First-principles data

Calculations on the recoil ejection of GeF from the surface of clean Ge(100)-p(2×2) (buckled dimers) + 3.1 HF/nm² (individual trajectory after a 6.811 eV surface-normal kick toward the vacuum on GeF as a whole, linked to the slab by 3 Ge–Ge bonds, its Ge located 1.66 Å below the uppermost atom, 1.28 nm² cell at 0 K) with r2SCAN molecular dynamics yield a surface-normal KE of GeF at 14.8 fs of 5.93 eV, a surface-normal KE of GeF at 29.8 fs of 4.33 eV, a surface-normal KE of GeF at 46.3 fs of 3.26 eV, a surface-normal KE of GeF at 67.3 fs of 2.60 eV, a surface-normal KE of GeF at 89.8 fs of 2.09 eV and a surface-normal KE of GeF at 115.3 fs of 1.60 eV.